CrB-type VB, -2.4% uniaxial strain along [010]
functional: HISS
lowest zone-centre optic mode frequency (negative when imaginary): 238.8 cm^-1

Zn2LaSi2 in P4/mmm
functional: hybrid DFT (HSE06)
V/N: 18.9 Å³ per atom

orthorhombic AlHfSi in Fdd2
functional: hybrid DFT (HSE06)
formation energy per atom: -0.34 eV per atom

monoclinic TiZrTe4 in P2/m
functional: r²SCAN+D3(BJ)
remark: without LO-TO splitting
ω_max(Γ): 252 cm^-1

RbNa2H2F in I4/mmm
functional: DFT-PBEsol
V/N: 17.8 Å³ per atom

rhombohedral PbBaF6 in R-3
functional: DFT-PBEsol
remark: without LO-TO splitting
ω_max(Γ): 497 cm^-1

trigonal ZnCd2F6 in P-3m1
functional: DFT (LDA)
one-third of the trace of the high-frequency dielectric tensor: 3.243
long-wavelength refractive index n∞ averaged over polarisation directions: 1.801
ne − no: 0.043

Bi2WO6 in Aea2, -1.5% uniaxial strain along [010]
functional: r²SCAN+SOC
energy relative to the unstrained structure: 0.775 meV/atom
tension-positive uniaxial stress: -1.197 GPa